Computed values

Al4Co2Mn (space group R-3m)
functional: GGA-PBEsol
E_form: -0.44 eV/atom

CdMoO6Te (space group P21212)
functional: r²SCAN+rVV10
E_form: -1.68 eV/atom

In3Te4 (space group C2/m)
functional: BEEF-vdW
remark: doubtful: it includes the strain energy of another functional's geometry
E_form: -0.21 eV/atom

W2Ru7Ir (space group P3m1)
functional: BLYP
remark: doubtful: it includes the strain energy of another functional's geometry
E_form: 0.08 eV/atom